## Si dangling bond back-bonded to three Si atoms near the SiO2/Si(001) interface, 0.7 Å into the Si from interface 2, total charge +1, reaction: Si-H + H on an anion → bare Si + H2
r2SCAN + transition-state theory with a kT/h prefactor results
remark: one path at one site in one model; the same calculation in HSE06 missed its lab check
log10 of the backward rate constant in s⁻¹, including ZPE correction, at 125 °C: 7.7
log10 of the backward rate constant in s⁻¹, including ZPE correction, at 400 °C: 10.1